Simulation summary

formula	symmetry	case	functional	computed highest occupied to lowest unoccupied eigenvalue gap [eV]
PtPdTe$_{4}$	No. 14	neutral vacant tellurium site (next to 1 Pd, 2 Pt and 1 Te), 24-atom cell	rVV10	0.000
ordered Ge$_{0.625}$Si$_{0.375}$	No. 156	-	GFN1-xTB (tight binding)	0.141